Calculated properties

With r2SCAN+D3(BJ), we obtain for Ga3PAs2 (C2/m) a near-Fermi-level density of states (DOS, window half-width ≈ 0.4 eV) of 0.444 states/eV per atom.